Simulation summary

| Formula | Case | Functional | Remark | E_ad (negative values indicate attraction to the surface) [eV] |
|---|---|---|---|---|
| CrO₂Cl₂ on hydroxylated α-cristobalite SiO₂(101) with 4.9 Q3 silanols per nm² | coverage 0.61 per nm², intact | HSE06-D3//r2SCAN+rVV10 | the same calculation in r2SCAN+rVV10 missed its lab check | -0.54 |
| H₂Se(ads) on surface-fluorinated α-phase Al₂O₃(0001) with 15.3 bridging F per 100 Å² | coverage 0.73 per nm², intact | rev-vdW-DF2//r2SCAN+rVV10 | not checked against measurements | -0.13 |